GFN1-xTB (tight binding) gives ordered In0.75Ga0.25N in Cm (ε_biax = -1.2% in the (001) plane) an E_strain of 1.729 meV per atom and a mean in-plane stress σ∥ (positive = tensile) of -1.460 GPa.

DFT (PBEsol) gives ReMoO6 in P4/mmm (+0.8% biaxial strain in the (001) plane) (remark: doubtful) an E_strain of 3.179 meV per atom.

SevenNet-0 (machine-learned potential) predicts that rubidium fluorosulfite in P2_1/m (ε_biax = -1% in the (001) plane) has an E_strain of 0.432 meV per atom and a mean in-plane stress σ∥ (positive = tensile) of -0.331 GPa.

PET-OMat-S (machine-learned potential) gives a two-dimensional crystal of tungsten vanadium sulfide WVS4 (both in-plane lattice constants changed by +1.5%) an E_strain of 6.327 meV per atom and an average in-plane stress σ2D (+ tensile, − compressive) of 2.223 N/m.